DFT results

Formula; Symmetry; Theory; Result
PbSr3Te4; P4/mmm; r2SCAN shifted to the HSE06 gap + SOC; "refractive index at 589 nm (across c) 3.96; refractive index at 589 nm (along c) 3.19"
Na2MnInSe4; P2/m; r2SCAN; states at the Fermi level 0.22 per eV per atom
C16H20O2S; P-1; r2SCAN+rVV10 shifted to the HSE06 gap; "refractive index at 589 nm (at 35° from c) 1.61; refractive index at 589 nm (at 36° from a) 1.77; refractive index at 589 nm (at 53° from b) 1.88"
C12H12N2; P-1; r2SCAN+rVV10 shifted to the HSE06 gap; "refractive index at long wavelengths 1.79; electronic permittivity 3.20; refractive index at 589 nm 1.84; birefringence at long wavelengths 0.335; birefringence at 589 nm 0.383; Abbe number 20"
Ta4Eu5O15; P-3m1; HSE06; theoretical band gap 1.2 eV
Bi2Eu4O; I4/mmm; r2SCAN+rVV10; "states at the Fermi level per eV per atom of its element (Eu 5d) 0.040; states at the Fermi level per eV per atom of its element (Eu 4f) 0.068; states at the Fermi level per eV per atom of its element (Bi 6s) 0.003; states at the Fermi level per eV per atom of its element (Bi 6p) 0.017; states at the Fermi level per eV per atom of its element (O 2p) 0.010"
Zn2Cu3Y; Cmmm; r2SCAN; "elastic constant (C11) 169 GPa; elastic constant (C12) 76.1 GPa; elastic constant (C13) 75.7 GPa; elastic constant (C22) 165 GPa; elastic constant (C23) 86.9 GPa; elastic constant (C33) 187 GPa"
Ir2Y3; R-3c; r2SCAN; "interband ε2 (0.5 eV) 62; interband ε2 (0.75 eV) 29; interband ε2 (1 eV) 21; interband ε2 (1.25 eV) 19; interband ε2 (1.5 eV) 19; interband ε2 (2 eV) 17"